Calculated properties

Compound	Symmetry	System	Theory	Energy relative to the unstrained cell [meV/atom]	Uniaxial stress, positive in tension [GPa]
BN	F-43m	-0.5% uniaxial strain along [111]	PET-OMat-S+D3(BJ) (machine-learned potential)	0.539	-5.377